First-principles data

r2SCAN with spin-orbit coupling predicts that cubic cesium lead bromide (Pm-3m, cubic) has a r2SCAN spin splitting at the valence band maximum of 0.000 meV, a r2SCAN-calculated Rashba SOC parameter α of the VB edge of 0.00 eV Å, a spin-orbit split-off energy Δ<sub>SO</sub> of the conduction band in r2SCAN of 1.684 eV, a spin splitting at the bottom of the conduction band with the r2SCAN meta-GGA of 0.000 meV and a CBM Rashba splitting parameter calculated with r²SCAN of 0.00 eV Å.